Computed values

In_Hf defect near the interface between amorphous HfO₂ and the amorphous InGa₃Zn₂O₈ beneath it, site in the amorphous HfO₂ film, 5.7 Å off interface 2, CN = 7 (O); HSE06 hybrid DFT (remark: one site in one model; includes a wider rearrangement of the stack; involves a charge at which the stack's own anions bond to each other; not converged with the cell's size; this method missed its lab check); transition level above valence band of amorphous InGa3Zn2O8 (+1/-1): 1.01 eV; transition level below conduction band of amorphous InGa3Zn2O8 (+1/-1): 1.85 eV; transition level above valence band of amorphous HfO2 (+1/-1): 0.90 eV; transition level below conduction band of amorphous HfO2 (+1/-1): 4.65 eV